First-principles data

crystal, space group, theory, formation energy [eV per atom]
Al₃Zn₂AuY₃, No. 189, DFT (r2SCAN), -0.66